interstitial hydrogen in amorphous indium gallium zinc oxide (In:Ga:Zn = 4:2:3), Δμ = 0 relative to ½H<sub>2</sub>, E<sub>F</sub> = CBM, sample 2 with 168 atoms
functional: HSE
remark: a learned potential made the glass; not checked against measurements
formation energy at the most stable site in charge state +1: -1.40 eV
formation energy at the most stable site in charge state -1 (hydride only at charge -1): 0.50 eV
defect formation energy at the lowest-energy site (q = -1, OH beside two trapped electrons): 0.32 eV

the reaction SiHF3* → SiHF2* + F* on Si-terminated C49-TiSi2(021) (axes a < c < b)
functional: harmonic transition-state theory on r²SCAN+rVV10//rev-vdW-DF2
remark: the same calculation in rev-vdW-DF2 missed its lab check on barriers
lg(k<sub>fwd</sub>/s⁻¹) at 200 °C: 5.8
lg(k<sub>fwd</sub>/s⁻¹) at 300 °C: 6.8
lg(k<sub>fwd</sub>/s⁻¹) at 400 °C: 7.4
log₁₀(k_−1/s⁻¹), reverse step, per site with θ = 1 for each reacting adsorbate, T = 300 °C: 3.7
log10 of the reactive uptake coefficient per gas-surface collision at T = 300 °C: -6.7

In-Ga-Zn oxide (amorphous, 3:1:2 metal atomic ratio), O atom (neighbours Ga at 1.80 Å (which has 4 O), Zn at 1.89 Å (3 O), Zn at 2.05 Å (4 O); 2.66 Å from the defect) at an O vacancy holding two H (charge +1; as two H on metals; the missing O was bonded to 2 In, 1 Ga and 1 Zn; nearest metals In at 2.1 Å, In at 2.1 Å, Ga at 2.3 Å, Zn at 2.8 Å and Ga at 3.3 Å)
functional: r²SCAN
remark: a learned potential made the glass; this form is never the stable one in HSE06
s-like net spin within the atom's PAW radius: 0.003 electrons
spin-up minus spin-down p occupancy of the atom's PAW sphere: 0.091 electrons

In-Ga-Zn oxide (amorphous, 2:2:1 metal atomic ratio), Ga atom (bonded to 4 O at 1.81 to 1.88 Å), defect-free, melt-quenched sample 1
functional: HSE06 on r²SCAN geometries
remark: such values missed their lab check; a learned potential made the glass; the sign means little, as η is near 1
⁷¹Ga quadrupole coupling constant (C_Q): 9.3 MHz

Zr(NMe2)4 adsorbed on hydroxylated anatase TiO2(001), with 4.7 terminal OH per nm², coverage 0.78 per nm², reacted: ZrC8H26N4 (with H2 from the surface, on O)
functional: HSE06-D3//r²SCAN+rVV10
remark: not checked against measurements; the real surface's reconstruction is left out; other products may be lower
adsorption energy of the reacted state relative to the gas-phase molecule (negative if exothermic): -3.73 eV

neutral K atom interacting with a neutral Se atom in vacuum, lowest electronic state found, relative to the separated-atom limit
functional: scalar-relativistic Hartree-Fock
remark: not checked against measurements
potential energy of interaction with the atoms 1.1 Å apart: 83.32 eV
potential energy of interaction with the atoms 1.2 Å apart: 55.86 eV
potential energy of interaction with the atoms 1.3 Å apart: 38.01 eV
potential energy of interaction with the atoms 1.4 Å apart: 26.44 eV
potential energy of interaction with the atoms 1.5 Å apart: 18.88 eV
potential energy of interaction with the atoms 1.6 Å apart: 13.81 eV

EtNH2 adsorbed on Ru(0001), with a full layer of H in fcc hollows, molecularly adsorbed at 0.99 per nm²
functional: rev-vdW-DF2
remark: not checked against measurements
adsorption energy, negative when adsorption is favourable: -0.56 eV

one W atom on free-standing graphene with a four-atom hole (one C and its three neighbours) whose 6 rim atoms each carry one H
functional: r²SCAN+rVV10
remark: not checked against measurements; a trap on the path costs more to leave; leaving the opening costs more
penetration barrier through the sheet from the landing site: 0.68 eV

gas-phase dissociation Hf(NMe2)(OH)2 → Hf(OH)2 + NMe2
functional: PBE0-D3(BJ)//ωB97X-D3(BJ)
remark: not checked against measurements
0 K bond dissociation energy: 3.84 eV

gaseous MoBr3Cl
functional: r²SCAN-D4//ωB97X-D3(BJ)
remark: the singlet is spin-contaminated, so the true gap may be twice this
ΔE<sub>ST</sub> (singlet minus triplet): 41.7 kJ mol⁻¹

Ta grown pseudomorphically on Au(100)
functional: rev-vdW-DF2
remark: the same calculation in r2SCAN+rVV10 missed its lab check on wetting
energy per atom to add ML 1, referenced to strain-free bulk metal (negative if wetting): 1.13 eV
areal energy cost of depositing the first monolayer from the bulk metal (negative if favorable): 2.11 J m⁻²
−E<sub>ads</sub> per atom for the first monolayer, relative to free atoms (positive = bound): 7.13 eV
energy per atom to bury the first monolayer beneath the top substrate layer: -1.36 eV

CH<sub>2</sub>NH on N-terminated ε-TaN(10-11)
functional: rev-vdW-DF2
change in zero-point vibrational energy (ZPVE) upon adsorption: 0.07 eV
net atoms-in-molecules (AIM) charge of the adsorbate: -0.92 e
work function shift on adsorption at 1 adsorbate per 1.12 nm²: -0.32 eV
wavenumber of the stiffest harmonic adsorbate mode: 3387 cm^-1